tetragonal NbAs in I41md, suspended (112)-oriented film, 1.81 nm in thickness,, Nb-terminated upper face, dissimilar lower face, 16 atomic layers
functional: r2SCAN
remark: magnetic here, unlike the bulk, perhaps spuriously; the density wasn't fully converged
signed vertical separation of layers 1 and 2 from the top after relaxation (negative: layers swapped): -0.080 Å
separation of atomic planes 2 and 3 from the top after relaxation: 2.054 Å
separation of atomic planes 3 and 4 from the top after relaxation: 0.510 Å